According to RPBE on r2SCAN geometries, vacancy-mediated Mg diffusion in molybdenum phosphide in P6̄m2, #187 (replacing molybdenum, with a molybdenum-site vacancy as its partner) (remark: the same calculation in r2SCAN missed its lab check; a structure wasn't relaxed in its final electronic state; a saddle isn't fully relaxed) has an activation energy of diffusion at a fixed vacancy concentration of 3.57 eV.

According to optB86b-vdW on r2SCAN geometries, Ti migration by the vacancy mechanism in OsAl in Pm-3m (on Al's site, paired with a vacancy of Al) (remark: the same calculation in r2SCAN missed its lab check) has an activation energy of diffusion at a fixed vacancy concentration of 4.20 eV.

According to PBEsol on r2SCAN geometries, vacancy-mediated Ge diffusion in Nb₄N₃ in I4/mmm, #139 (replacing niobium, with a niobium-site vacancy as its partner) (remark: the same calculation in r2SCAN missed its lab check) has an activation energy of diffusion at a fixed vacancy concentration of 3.09 eV.

According to PBEsol on r2SCAN geometries, vacancy-mediated Ni diffusion in molybdenum monocarbide in P6̄m2, #187 (replacing carbon, with a carbon-site vacancy as its partner) (remark: the same calculation in r2SCAN missed its lab check) has an activation energy of diffusion at a fixed vacancy concentration of 1.56 eV.